DFT results

B3Ru2 (space group P63/mmc), single-crystalline, (10-10) top surface, I ∥ [-12-10], specularity parameter p = 0 at all surfaces; r²SCAN + a Boltzmann size-effect model (remark: not checked against measurements; its bulk resistivity comes from a calculation that missed its lab check); square-wire resistivity at 295 K and 5 nm linewidth: 18.0 micro-ohm cm; square-wire resistivity at 295 K and 10 nm linewidth: 11.4 micro-ohm cm; square-wire resistivity at 295 K and 20 nm linewidth: 7.99 micro-ohm cm